Computed values

Task: estimate the SCAN+rVV10 result for a neutral Se-on-Te antisite (site 4 of 4) in TaWSe2Te2 (No. 156) (36-atom cell).
Answer: average DOS within approximately ±0.4 eV of the Fermi level 0.407 states/eV per atom

Q: What does WC give for Bi at the Sn position (next to 3 Ge and 1 Si) in Si2GeSn (No. 156) (1 in 12) (remark: doubtful: it includes the strain energy of another functional's geometry)?
A: The substitutional energy is 0.82 eV.